Simulation summary

r2SCAN+rVV10 run on monoclinic Hg2Sb3Cl (C2/c) finished: ⟨q_Bader⟩(Hg) = 0.09 e, ⟨q_Bader⟩(Sb) = 0.17 e, ⟨q_Bader⟩(Cl) = -0.68 e
r2SCAN+rVV10 run on BaAg4Sb3 (P4/mmm) finished: ε_2 at 3 eV excluding the intraband (Drude) term = 15, ε_2 at 5 eV excluding the intraband (Drude) term = 6.2